3-hexyne adsorbed on W(110), with half a layer of O in threefold hollows (2×1), molecular adsorption, coverage 0.88 nm⁻² by r2SCAN+rVV10 (remark: a bond of the surface opens) => shortest bond length between an C atom of the adsorbate and an W atom of the surface 2.17 Å, largest adsorption-induced change in C-C bond length 0.223 Å
pyrrole adsorbed on bare monoclinic WO3(001), molecular adsorption, coverage 0.92 nm⁻² by r2SCAN+rVV10 => shortest bond length between an C atom of the adsorbate and an W atom of the surface 2.84 Å, d_min(H···O) for N-H···O hydrogen bonds donated by the adsorbate 2.09 Å, largest adsorption-induced change in C-C bond length 0.018 Å, maximum adsorption-induced C–N bond length change -0.017 Å